Q: What does r2SCAN meta-GGA give for intermetallic CaY2Ag2Al7 (No. 166)?
A: The n(Y 4d) per atom summed over filled states is 2.2, the occupied Y 4d band centre relative to EF is -1.83 eV, the n(Ag 4d) per atom summed over filled states is 9.8, the occupied Ag 4d band centre relative to EF is -5.72 eV, the n(Al 3p) per atom summed over filled states is 2.4 and the occupied Al 3p band centre relative to EF is -3.13 eV.

Task: estimate the r2SCAN+rVV10 result for Nb2Se9 (C2/c).
Answer: n(Nb 4d) per atom summed over filled states 4.1, occupied Nb 4d band centre relative to the VBM -2.69 eV, n(Se 4p) per atom summed over filled states 4.2 and occupied Se 4p band centre relative to the VBM -3.35 eV

Q: What does r2SCAN meta-GGA give for intermetallic ErAuSn (No. 186)?
A: The n(Er 5d) per atom summed over filled states is 2.2, the occupied Er 5d band centre relative to EF is -3.27 eV, the n(Au 5d) per atom summed over filled states is 9.5, the occupied Au 5d band centre relative to EF is -5.81 eV, the n(Sn 5s) per atom summed over filled states is 1.4 and the occupied Sn 5s band centre relative to EF is -8.45 eV.

Q: What does r2SCAN meta-GGA give for Ca2LaRh2 (Immm)?
A: The n(La 5d) per atom summed over filled states is 2.5, the occupied La 5d band centre relative to EF is -2.28 eV, the n(La 4f) per atom summed over filled states is 0.3, the occupied La 4f band centre relative to EF is -1.74 eV, the n(Rh 4d) per atom summed over filled states is 8.6 and the occupied Rh 4d band centre relative to EF is -2.27 eV.

Task: estimate the r2SCAN+rVV10 result for tantalum technetium sulfide (TaTcS4) (No. 6).
Answer: n(Ta 5d) per atom summed over filled states 3.9, n(Tc 4d) per atom summed over filled states 5.7, occupied Tc 4d band centre relative to the VBM -3.49 eV, n(S 3p) per atom summed over filled states 4.3 and occupied S 3p band centre relative to the VBM -3.91 eV

Task: estimate the r2SCAN+rVV10 result for Tl2Hg3Te4 (C2/c).
Answer: n(Tl 6s) per atom summed over filled states 1.9, occupied Tl 6s band centre relative to the VBM -4.94 eV, n(Tl 6p) per atom summed over filled states 1.2, n(Hg 5d) per atom summed over filled states 9.9, occupied Hg 5d band centre relative to the VBM -6.92 eV and n(Te 5s) per atom summed over filled states 1.9

Task: estimate the r2SCAN+rVV10 result for thallium calcium chloride (Tl2Ca3Cl8) (No. 12).
Answer: n(Tl 6s) per atom summed over filled states 2.0, occupied Tl 6s band centre relative to the VBM -2.61 eV, n(Tl 6p) per atom summed over filled states 0.7, n(Cl 3p) per atom summed over filled states 5.7 and occupied Cl 3p band centre relative to the VBM -1.66 eV

Q: What does r2SCAN meta-GGA give for Sc6GaTe3S2 (C2/m)?
A: The n(Te 5s) per atom summed over filled states is 1.7, the occupied Te 5s band centre relative to EF is -12.43 eV, the n(Te 5p) per atom summed over filled states is 4.7, the occupied Te 5p band centre relative to EF is -4.02 eV, the n(S 3p) per atom summed over filled states is 4.8 and the occupied S 3p band centre relative to EF is -5.43 eV.

Task: estimate the r2SCAN meta-GGA result for platinum telluride (Pt2Te) (No. 194).
Answer: n(Pt 5d) per atom summed over filled states 9.0, occupied Pt 5d band centre relative to EF -3.26 eV, n(Te 5s) per atom summed over filled states 1.8, occupied Te 5s band centre relative to EF -12.51 eV, n(Te 5p) per atom summed over filled states 3.9 and occupied Te 5p band centre relative to EF -4.92 eV

Q: What does r2SCAN meta-GGA give for Li6NIBr2 (No. 12)?
A: The n(N 2p) per atom summed over filled states is 5.1, the occupied N 2p band centre relative to the VBM is -0.20 eV, the n(I 5p) per atom summed over filled states is 5.6, the occupied I 5p band centre relative to the VBM is -2.54 eV, the n(Br 4p) per atom summed over filled states is 5.7 and the occupied Br 4p band centre relative to the VBM is -3.51 eV.

Task: estimate the r2SCAN meta-GGA result for KNaTeO3·3H2O (No. 159).
Answer: n(K 3p) per atom summed over filled states 6.0, occupied K 3p band centre relative to the VBM -11.75 eV, n(H 1s) per atom summed over filled states 0.4, occupied H 1s band centre relative to the VBM -6.79 eV, n(Te 5s) per atom summed over filled states 1.3 and occupied Te 5s band centre relative to the VBM -7.74 eV

Q: What does r2SCAN+rVV10 give for C16H16ClN3O4 (P-1)?
A: The n(N 2p) per atom summed over filled states is 3.1, the occupied N 2p band centre relative to the VBM is -4.39 eV, the n(Cl 3p) per atom summed over filled states is 5.2 and the occupied Cl 3p band centre relative to the VBM is -2.25 eV.